[ωB97M-V/C-PCM//B3LYP-D4] the aqueous cleavage of the Si-Ge bond of SiH2F-GeH3 (a cluster model of SiGe) by HF, 3 further explicit waters, etchant at 1 mol/L, associative path (remark: this method missed its lab check; the change with temperature is unreliable; ωB97M-V's barriers for Ge and SiGe are far above those from measured etch rates): log10 of the Eyring rate per bond in s⁻¹ (80 °C, 1 mol/L of etchant) = -0.7